First-principles data

crystal & symmetry & system & functional & remark & result & experiment \\
\hline
TiSiC$_2$ & P3m1, no. 156 & silicon-site vanadium (site 2 of 2), under +2% of biaxial strain in the (0001) plane (on the ordered crystal's own axes), 25% V & HSE06 & doubtful & net spin magnetization integrated over the cell 0.440 Bohr magnetons; largest on-site spin moment 0.433 Bohr magnetons & - \\
LaRhGe3 & I4mm & (100) surface, 6.6 Å film & LDA+SOC & - & electronic density of states near the Fermi level (within about 0.2 eV) 0.387 states/eV per atom & - \\
ilmenite CdSnO$_3$ & - & - & MACE-MPA-0+D3(BJ) (machine-learned potential) & - & average volume per atom 13.2 A^3/atom & - \\
wurtzite AlN & P63mc & (10-10) surface, 13.5 Å film & HSE06@PBE & - & electron affinity χ 2.62 eV & AlN (P63mc): electron affinity 1.9 eV \\
Ti2N2O & Cc & (010) surface, 5.2 Å film & PBE & - & VBM depth below vacuum 5.84 eV & - \\
Ta$_3$TiC$_4$ & Pm-3m, no. 221 & carbon-site chlorine (ClC) (next to 6 Ta), 1 in 16 & r2SCAN & doubtful & substitution energy 3.41 eV & - \\
Mn$_4$Co$_2$CuAuAl$_8$ & Fmmm, no. 69 & - & PBEsol & - & computed E$_{gap}$ 0.00 eV & - \\
Sn$_6$C$_5$Ge & P3m1, no. 156 & - & vdW-DF-cx & - & electronic density of states near the Fermi level (within about 0.4 eV) 0.188 states/eV per atom & - \\
WMo$_3$O$_{12}$ & Cm, no. 8 & 2D form, 1 layer & rev-vdW-DF2 & - & m$_h$* (harmonic average over directions) 1.190 m_0 & - \\
HfZr$_4$N$_5$ & R-3m, no. 166 & - & r2SCAN & doubtful: it includes the strain energy of another functional's geometry & ΔE$_f$ -1.99 eV per atom & - \\
Nb6CdIn & Pm-3 & - & PBEsol & - & average volume per atom 18.0 A^3/atom & - \\
TaW & P2/m, no. 10 & - & PBEsol & - & electronic density of states near the Fermi level (within about 0.2 eV) 0.737 states/eV per atom & - \\